Formula  Space group  Method  Formation energy [eV/atom]
monoclinic MgHfRe2Fe2  Pm  MACE-MPA-0 (machine-learned potential)  -0.07
trigonal WMoPt3Al7  P312  r2SCAN  -0.44